Simulation summary

r²SCAN+SOC predicts that manganese disilicide [P6_222] has a calculated bandgap energy of 0.00 eV.

LDA gives AlCd3ScO6 [R3m] (same cell size and shape as ScZn3AlO6) a calculated smallest valence-to-conduction band gap at the same k-point of 1.010 eV.

r²SCAN+D4 gives Cd4Br3Cl5 [Pm] (remark: doubtful) a hole eff. mass (directional harmonic avg.) of 1.274 m_e.

LDA gives La4SeO3 [Pm-3m] a longitudinal acoustic velocity (polycrystalline average) of 5.217 km/s, a transverse elastic wave velocity in the polycrystal of 2.888 km/s and a θ_D from elastic constants of 356.4 K.

DD-r²SCANH gives GeSiC2 [P-4m2] (at 2 GPa) a calculated bandgap energy of 2.55 eV.

PBEsol predicts that GaCo2Sr2Ge [P4mm] has a ρ_calc of 5.504 g/cc, an avg. NN distance r_NN of 2.611 Å, a unit-cell parameter a of 4.092 Å, a lattice constant c of 7.845 Å and a mean distance d_avg of the 4 nearest atoms from the Co site of 2.356 Å.

HSE06 gives VTa2C2 [R-3m] a ΔH_f of -0.68 eV atom⁻¹.

PET-OMAD-S (machine-learned potential) gives W4Ta [R-3m] ((11-20)-plane biaxial strain: +1%) an atomic volume of 16.2 Å3/atom.

WC predicts that GaMg3 [Pm-3m] (remark: without LO-TO splitting) has a top zone-centre optical mode of 280 cm^-1.

HSE06 gives AlGaBeSe4 [I-4] ((001)-plane biaxial strain: +1.6%) a strain perpendicular to the (001) plane of -1.489 %.

optB88-vdW predicts that RuB [P63/mmc] has a density of states N(E) averaged over approximately E_F ± 0.2 eV of 0.803 states/eV per atom and a Fermi velocity averaged over the Fermi surface of 3.713 10⁵ m/s.

In experiments on WO2 (P21/c), the density is 11.05 g/cm³. r2SCAN gives tungsten dioxide [Fm-3m] a unit-cell parameter a of 4.918 Å, a ρ_calc of 12.05 g/cc, an avg. NN distance r_NN of 2.130 Å, a d_min(O–first shell) of 2.130 Å and a longest O bond length in the first coordination shell of 2.130 Å.

r2SCAN gives Zn2Mg2SSe3 [P3m1] (under uniaxial strain of +2% in the [11-20] direction, other dimensions fixed) an avg. NN distance r_NN of 2.469 Å, a d_min(S–first shell) of 2.440 Å and a longest S bond length in the first coordination shell of 2.467 Å.

PBEsol predicts that IrPbCsH6 [P3m1] has a ΔH_f of -0.19 eV atom⁻¹.

HSE06 gives W3VCN3 [Amm2] a calculated bandgap energy of 0.00 eV.

PBEsol predicts that strontium dialuminate [C2/c] (-2% strain applied along the [010] axis) has an ε_s of 7.9.

PBEsol gives SrSc2HfO6 [R3] (remark: doubtful) a hole eff. mass (directional harmonic avg.) of 2.330 m_e.

r2SCAN predicts that CaSn2S3 [I4/mmm] has an optical reflectance for 589 nm light of 44.27 %, a n at 589 nm of 4.009, an extinction coefficient κ (λ = 589 nm) of 1.920, a n at 193 nm of 1.546 and an extinction coefficient κ (λ = 193 nm) of 2.025.

PET-OMat-S (machine-learned potential) predicts that PbZn2CdSe2Te2 [Cm] (remark: doubtful: this method may have relaxed the cell to another structure than the given one) has a lowest ω_opt(Γ) (< 0 if imaginary) of 21.31 cm^-1.

HSE06 gives AlIn4P2As3 [R3m] a calculated smallest valence-to-conduction band gap at the same k-point of 1.039 eV and a hole eff. mass (directional harmonic avg.) of 0.156 m_e.

PBEsol gives HfAuAg2 [I4/mmm] a bulk modulus of 149 GPa.

r²SCAN+SOC gives B2 NiMn [Pm-3m] (-1.6% uniaxial strain along [110]) a magnetization M of 2.38 μ_B/atom.

DD-r²SCANH gives CdGaCsBr6 [P312] a calculated smallest valence-to-conduction band gap at the same k-point of 5.326 eV.

HSE06 predicts that Ge7C [Amm2] (+0.8% biaxial strain in the (001) plane) has an atomic volume of 20.2 Å3/atom.

vdW-DF2 predicts that CrB-type PdZr has an atomic volume of 20.6 Å3/atom.

PBEsol gives AgZnBaGe2 [I-4m2] an electrical resistivity at 300 K of 25.4 μΩ-cm.

r²SCAN0 predicts that Cd2MgS2Se [I-4m2] ((001)-plane biaxial strain: +2.4%) has a calculated smallest valence-to-conduction band gap at the same k-point of 3.355 eV.

HSE06 predicts that Zn4SSe2Te [Pmm2] has a ΔH_f of -0.81 eV atom⁻¹.

r2SCAN gives Zn2KBO3Cl2 [R32] ((0001)-plane biaxial strain: +1.5%) an atomic volume of 20.9 Å3/atom.

r2SCAN predicts that TaZrC [C2/m] has a ρ_calc of 10.19 g/cc, an avg. NN distance r_NN of 2.205 Å, a unit-cell parameter a of 10.32 Å, a unit cell dimension b of 3.205 Å, a lattice constant c of 5.660 Å and an interaxial angle β in the conventional cell of 98.19 degrees.

HSE06 gives BaYPd2P2 [P-3m1] a bulk modulus of 93 GPa.

r²SCAN+SOC gives WTaB2 [C2] a calculated bandgap energy of 0.00 eV.